DFT results

Crystal, Symmetry, Functional, Result
intermetallic ScZr4In, Cmmm, r²SCAN, minimum Sc–In interatomic distance 3.11 Å; d_NN(Zr–Zr) 3.11 Å
barium hafnium oxide Ba2Hf7O16, R-3, r²SCAN, ∂E_g/∂p 13.0 meV/GPa; theoretical volume deformation potential of the band gap a_V -2.55 eV; theoretical rate of change of the minimum vertical gap with the natural logarithm of volume -1.98 eV; bulk modulus −V(∂P/∂V) 197 GPa
Li2Nb4O11, C2/c, r²SCAN, avg. Bader vol. (Li) 4.0 Å³; avg. Bader vol. (Nb) 8.8 Å³; avg. Bader vol. (O) 14.5 Å³
intermetallic YPtAl6, P4/mmm, r²SCAN, absorptive part of the interband relative permittivity at 0.5 eV 43; absorptive part of the interband relative permittivity at 0.75 eV 45; absorptive part of the interband relative permittivity at 1 eV 40; absorptive part of the interband relative permittivity at 1.25 eV 34; absorptive part of the interband relative permittivity at 1.5 eV 29; absorptive part of the interband relative permittivity at 2 eV 25
lanthanum palladium gallium silicide La2Pd6GaSi, Pmmn, r²SCAN, La 5d partial density of states at the Fermi level per eV per La atom 0.54; La 4f partial density of states at the Fermi level per eV per La atom 0.061; Pd 4d partial density of states at the Fermi level per eV per Pd atom 0.24; Ga 4s partial density of states at the Fermi level per eV per Ga atom 0.034; Ga 4p partial density of states at the Fermi level per eV per Ga atom 0.71; Si 3p partial density of states at the Fermi level per eV per Si atom 0.72
FeNi6Rh, P-6m2, r²SCAN, R(450 nm) 66 %; R(550 nm) 69 %; R(633 nm) 68 %; R(650 nm) 68 %
MnTi4Se8, C2/m, r²SCAN, atomic volume 21.5 Å³ per atom
lanthanum copper chromium oxide LaCu3Cr4O12, Im-3, r2SCAN+U shifted to the HSE06 gap, refractive index in the long-wavelength limit 3.00; electronic contribution to the dielectric constant 9.02; n at 589 nm 3.67; photon energy at which the direct absorption coefficient reaches 1 μm⁻¹ 1.80 eV; theoretical E_onset − E_g 0.08 eV; photon energy at which the direct absorption coefficient reaches 10 μm⁻¹ 1.82 eV
palladium tin selenide PdSnSe, Pca21, r²SCAN, absorptive part of the interband relative permittivity at 3 eV 18; absorptive part of the interband relative permittivity at 5 eV 7.2
intermetallic Zr3Pd2PtZn3, P-62m, r²SCAN, zirconium electric field gradient (V_zz) -2.19 ×10²¹ V/m²; Zr-site field-gradient asymmetry parameter 0.94; magnitude of C_Q(Zr) 9.31 MHz; highest pure quadrupole resonance frequency of zirconium 2.49 MHz; palladium electric field gradient (V_zz) 13.0 ×10²¹ V/m²; Pd-site field-gradient asymmetry parameter 0.00
Zr3C2, C2/m, r²SCAN, g(E_F) 0.38 per eV per atom
yttrium gold telluride Y4AuTe, Pnma, r²SCAN, net spin moment with SOC 0.99 μB per formula unit